First-principles data

PBEsol run on Mg₃Te₄Zn [Cm, No. 8] finished: mean distance from Mg to its 4 nearest neighbours = 2.778 Å
PBEsol run on Cu₂In₂Mg₂Pb [C2/m, No. 12] finished: mean distance from Mg to its 4 nearest neighbours = 2.742 Å, mean distance from Pb to its 4 nearest neighbours = 2.811 Å
PBEsol run on HgMgS₄Te₄Zn₆ [Pm, No. 6] finished: mean distance from Mg to its 4 nearest neighbours = 2.696 Å, mean distance from Hg to its 4 nearest neighbours = 2.755 Å